Calculated properties

With r²SCAN+rVV10 with HSE06 band edges, we obtain for a Mo2N (001) [I4_1/amd] contact on MgF2 (100) [P4_2/mnm] (remark: this method failed a lab check: a barrier's change between two metals on one substrate) a Schottky barrier Φn of 2.19 eV and a Schottky barrier Φp of 7.44 eV.
Calculations on Fm-3m Cu(100) on Pbca HfO2(010) with r²SCAN+rVV10 with HSE06 band edges (remark: this method failed a lab check: a barrier's change between two metals on one substrate) yield a Schottky barrier Φn of 1.81 eV and a Schottky barrier Φp of 4.20 eV.
With r²SCAN+rVV10 with HSE06 band edges, we obtain for a LuPd (100) [Pm-3m] contact on Y2MoO6 (110) [C2/c] (remark: this method failed a lab check: a barrier's change between two metals on one substrate) a Schottky barrier Φn of 0.236 eV and a Schottky barrier Φp of 3.09 eV.
Calculations on I41/amd Mo2N(100) on I4/mmm La2O2Te(102) with r²SCAN+rVV10 with HSE06 band edges (remark: this method failed a lab check: a barrier's change between two metals on one substrate) yield a Schottky barrier Φn of 1.28 eV and a Schottky barrier Φp of 1.33 eV.
With r²SCAN+rVV10 with HSE06 band edges, we obtain for Fm-3m Ir(110) on Cmc21 K2Se3(100), fit 2 (remark: this method failed a lab check: a barrier's change between two metals on one substrate) a Schottky barrier Φn of 0.955 eV and a Schottky barrier Φp of 0.528 eV.
With r²SCAN+rVV10 with HSE06 band edges, we obtain for a SrAg5 (10-10) [P6/mmm] contact on BaNiO3 (10-10) [P6_3/mmc] (remark: this method failed a lab check: a barrier's change between two metals on one substrate) a Schottky barrier Φn of 0.512 eV and a Schottky barrier Φp of 2.69 eV.
Calculations on a TaS2 (0001) [P6_3/mmc] contact on Ta3I7 (001) [Cmce] with r²SCAN+rVV10 with HSE06 band edges (remark: this method failed a lab check: a barrier's change between two metals on one substrate) yield a Schottky barrier Φn of 1.05 eV and a Schottky barrier Φp of 0.191 eV.
Calculations on Fm-3m HfC(100) on Fm-3m CaO(100), fit 2 with r²SCAN+rVV10 with HSE06 band edges (remark: this method failed a lab check: a barrier's change between two metals on one substrate) yield a Schottky barrier Φn of 2.78 eV and a Schottky barrier Φp of 2.54 eV.
Calculations on a MnPt (001) [P4/mmm] contact on Zn3P2 (001) [P4_2/nmc] with r²SCAN+rVV10 with HSE06 band edges (remark: this method failed a lab check: a barrier's change between two metals on one substrate) yield a Schottky barrier Φn of 0.678 eV and a Schottky barrier Φp of 0.493 eV.
With r²SCAN+rVV10 with HSE06 band edges, we obtain for a LuS (100) [Fm-3m] contact on AgCu2PS4 (010) [Pmn2_1] (remark: this method failed a lab check: a barrier's change between two metals on one substrate) a Schottky barrier Φn of 1.65 eV and a Schottky barrier Φp of 0.847 eV.
With r²SCAN+rVV10 with HSE06 band edges, we obtain for a Zr9S2 (001) [I4_1/amd] contact on Ca2ZnN2 (001) [I4/mmm] (remark: this method failed a lab check: a barrier's change between two metals on one substrate) a Schottky barrier Φn of 0.381 eV and a Schottky barrier Φp of 1.22 eV.
With r²SCAN+rVV10 with HSE06 band edges, we obtain for Zn (10-10)/1L-GeS (remark: this method failed a lab check: a barrier's change between two contacts, against spectra) a Schottky barrier Φn of 0.892 eV and a Schottky barrier Φp of 1.51 eV.
With r²SCAN+rVV10 with HSE06 band edges, we obtain for a Ta (110) [Im-3m] contact on MgS (100) [Fm-3m], lattice match 2 (remark: this method failed a lab check: a barrier's change between two metals on one substrate) a Schottky barrier Φn of 0.0368 eV and a Schottky barrier Φp of 3.80 eV.
With r²SCAN+rVV10 with HSE06 band edges, we obtain for a FePd (101) [P4/mmm] contact on MgAl2C2 (0001) [P-3m1] (remark: this method failed a lab check: a barrier's change between two metals on one substrate) a Schottky barrier Φn of 1.51 eV and a Schottky barrier Φp of 1.02 eV.
Calculations on a Be (10-10) [P6_3/mmc] contact on CaMoO4 (112) [I4_1/a] with r²SCAN+rVV10 with HSE06 band edges (remark: this method failed a lab check: a barrier's change between two metals on one substrate) yield a Schottky barrier Φn of 0.360 eV and a Schottky barrier Φp of 4.46 eV.
With r²SCAN+rVV10 with HSE06 band edges, we obtain for a TiN (100) [Fm-3m] contact on DyNiSb (100) [F-43m] (remark: this method failed a lab check: a barrier's change between two metals on one substrate; 4f levels left out) a Schottky barrier Φn of 0.171 eV and a Schottky barrier Φp of 0.261 eV.